Simulation summary

Calculations on HfTi2Ru4Al in Pmmm with r²SCAN yield a polycrystalline shear wave velocity of 3.318 km/s and an elastic-constant Debye temperature TD of 449.1 K.

Calculations on ScPd6PbGe in P-6 with r²SCAN yield a polycrystalline shear wave velocity of 1.847 km/s and an elastic-constant Debye temperature TD of 243.3 K.

Calculations on Zr3NiLiCuAl3 in P-62c with MACE-MPA-0 (machine-learned potential) yield a polycrystalline shear wave velocity of 3.058 km/s and an elastic-constant Debye temperature TD of 399.1 K.

Calculations on Sc2Zr2Se3S3 in Pm with r²SCAN yield a polycrystalline shear wave velocity of 2.942 km/s and an elastic-constant Debye temperature TD of 338.9 K.

Calculations on CuNi5Ag6Al4 in Fmm2 with MACE-MPA-0 (machine-learned potential) yield a polycrystalline shear wave velocity of 2.085 km/s and an elastic-constant Debye temperature TD of 287.7 K.

Calculations on Hf5ZrO2 in C2 with MACE-MPA-0 (machine-learned potential) yield a polycrystalline shear wave velocity of 2.256 km/s and an elastic-constant Debye temperature TD of 291.5 K.

Calculations on La2InGaO6 in P2_1/c with SevenNet-l3i5 (machine-learned potential) yield a polycrystalline shear wave velocity of 2.973 km/s and an elastic-constant Debye temperature TD of 417.6 K.

Calculations on Ge2TeS3 in C2 with PBEsol yield a polycrystalline shear wave velocity of 1.736 km/s and an elastic-constant Debye temperature TD of 193.0 K.

Calculations on Y3Ga2Sn2 in C2/m with PBEsol yield a polycrystalline shear wave velocity of 2.480 km/s and an elastic-constant Debye temperature TD of 285.2 K.

Calculations on Ru4NiAl3Ge2 in C2/m with PET-OMat-S (machine-learned potential) yield a polycrystalline shear wave velocity of 3.321 km/s and an elastic-constant Debye temperature TD of 464.7 K.

With PET-OMat-S (machine-learned potential), we obtain for CsRbK2Sr4Bi4 in I4mm a polycrystalline shear wave velocity of 1.044 km/s and an elastic-constant Debye temperature TD of 95.68 K.

Calculations on CoNi3B4 in Cm with SevenNet-l3i5 (machine-learned potential) yield a polycrystalline shear wave velocity of 3.380 km/s and an elastic-constant Debye temperature TD of 567.1 K.

With PET-OMat-S (machine-learned potential), we obtain for Mo7WCr in Fmm2 a polycrystalline shear wave velocity of 3.209 km/s and an elastic-constant Debye temperature TD of 429.2 K.

With Stillinger-Weber (force field), we obtain for Zn8S2TeSe5 in Pm a polycrystalline shear wave velocity of 2.590 km/s and an elastic-constant Debye temperature TD of 303.8 K.

Calculations on Fe3CoB2 in Fmm2 with MACE-MPA-0 (machine-learned potential) yield a polycrystalline shear wave velocity of 4.443 km/s and an elastic-constant Debye temperature TD of 707.0 K.

With r²SCAN, we obtain for Cd2SnGeP3As in P1 a polycrystalline shear wave velocity of 2.600 km/s and an elastic-constant Debye temperature TD of 296.6 K.